Simulation summary

When Sc6SbP3S2 in #12 is calculated with DFT (r2SCAN), the electrons per atom (filled shells, Sc 3d) is 1.8, the band centre from the Fermi level (filled shells, Sc 3d) is -3.25 eV, the electrons per atom (filled shells, Sb 5s) is 1.5, the band centre from the Fermi level (filled shells, Sb 5s) is -9.85 eV, the electrons per atom (filled shells, Sb 5p) is 3.9 and the band centre from the Fermi level (filled shells, Sb 5p) is -2.84 eV.

We ran DFT (r2SCAN) on RbNaZrO3 in #15 and found that its electrons per atom (filled shells, Rb 4p) is 6.0, its band centre from the valence band top (filled shells, Rb 4p) is -9.50 eV, its electrons per atom (filled shells, Zr 4d) is 2.0, its band centre from the valence band top (filled shells, Zr 4d) is -2.10 eV, its electrons per atom (filled shells, O 2p) is 5.0 and its band centre from the valence band top (filled shells, O 2p) is -1.23 eV.

We ran r2SCAN+rVV10 on La5Bi4Se in #71 and found that its electrons per atom (filled shells, La 5d) is 2.0, its electrons per atom (filled shells, La 4f) is 0.2, its band centre from the Fermi level (filled shells, La 4f) is -1.75 eV, its electrons per atom (filled shells, Bi 6s) is 1.6, its band centre from the Fermi level (filled shells, Bi 6s) is -10.69 eV and its electrons per atom (filled shells, Bi 6p) is 3.7.

We ran r2SCAN+rVV10 on NaYZnCl6 in #163 and found that its electrons per atom (filled shells, Y 4d) is 1.6, its electrons per atom (filled shells, Zn 3d) is 10, its band centre from the valence band top (filled shells, Zn 3d) is -4.66 eV, its electrons per atom (filled shells, Cl 3p) is 5.6 and its band centre from the valence band top (filled shells, Cl 3p) is -1.22 eV.